DFT results

Crystal & Case & Functional & Shortest Ni–Al interatomic distance involving the solute [angstrom] & Shortest Ni–Ir interatomic distance involving the solute [angstrom] & Bader charge of the nickel solute [e] & Hirshfeld magnetic moment of the nickel solute [Bohr magnetons] & Voronoi cell volume of the Ni solute [Å3] \\
\hline
Ni substituting for Ir at the Σ3 (112)[1-10] symmetric tilt grain boundary in CsCl-type IrAl & most stable site, one solute atom per 0.88 nm² & r²SCAN & 2.41 & 2.75 & -1.02 & 0.00 & 13.2 \\